Calculated properties

compound & system & functional & remark & isotropic ²⁷Al hyperfine coupling a [MHz] & axial ²⁷Al hyperfine coupling b (A∥ = a + 2b) [MHz] \\
\hline
wurtzite AlN & nearest-neighbor Ga$_{Al}$–v$_{N}$ pair, charge 0, spin 1/2, about C1 symmetry, nucleus: Al with 3 N at 1.88 to 1.91 Å, 3.09 Å from the atom with the most spin & HSE06 hybrid DFT & the isotropic part lacks core polarization & 112 & 9.06 \\